Computed values

formula; theory; remark; base-10 logarithm of the desorption rate constant in s⁻¹ at 200 °C; base-10 logarithm of the desorption rate constant in s⁻¹ at 300 °C; base-10 logarithm of the desorption rate constant in s⁻¹ at 400 °C
CH3NCH2 adsorbed on Si/Ti-terminated C54-TiSi2(131) (axes a < b < c); detailed balance with unit sticking on optB88-vdW//rev-vdW-DF2; the same calculation in rev-vdW-DF2 missed its lab check on binding energies; -4.5; -0.5; 2.2
NH3 on Ru(10-15); detailed balance with unit sticking on r2SCAN+rVV10//rev-vdW-DF2; the same calculation in rev-vdW-DF2 missed its lab check on binding energies; 0.3; 2.8; 4.6
MoO2I2 on Mo(110); detailed balance with unit sticking on rev-vdW-DF2; this method missed its lab check on binding energies; -47.5; -36.0; -27.9
BH2OC(CH3)(CHC(CH3)(O)) on Rh(111); detailed balance with unit sticking on rev-vdW-DF2; "this method missed its lab check on binding energies; some starts fell apart, so it may be short-lived"; -1.7; 1.9; 4.4